First-principles data

## monoclinic TaBa2N3 (space group C2/c, No. 15), electron transport
r2SCAN+SOC results
Seebeck coefficient at 300 K and a carrier concentration of 1e+18 cm⁻³: -518 μV K⁻¹
Seebeck coefficient at 300 K and a carrier concentration of 1e+19 cm⁻³: -322 μV K⁻¹
Seebeck coefficient at 300 K and a carrier concentration of 1e+20 cm⁻³: -141 μV K⁻¹
Seebeck coefficient at 300 K and a carrier concentration of 1e+21 cm⁻³: -41 μV K⁻¹

## tetragonal IrNb (space group P4/mmm, No. 123)
PBEsol+SOC results
unscreened plasma frequency: 7.7 eV
RMS Fermi speed: 0.65 ×10⁶ m/s
logarithmic moment ωln of the Eliashberg function: 12 meV
coupling-weighted RMS phonon energy: 15 meV
electron-phonon coupling constant λ times mean square phonon energy: 200 meV²
phonon energy at 50% of the integrated e-ph coupling strength λ: 13 meV